{"compound": "a-SiO2 (4.1 OH/nm²)", "system": "reaction WF6 → WF5* + F* at a full inhibitor layer of (dimethylamino)trimethylsilane (bound by SiMe3(NMe2) + H* → SiC3H9* + C2H7N; 2.8 per nm²), at a gas pressure of 10 Pa, in a 1.45 nm² simulation cell", "method": "transition-state theory on ωB97M-V//r²SCAN+rVV10", "remark": "not checked against measurements; from a constrained structure, not a true saddle; includes a rearrangement of the surface; one patch of a glass that a learned potential made; the slab has a lower form; with estimated vibrations", "log10 of the forward rate constant from the adsorbed state (s⁻¹) at 400 °C": 4.9}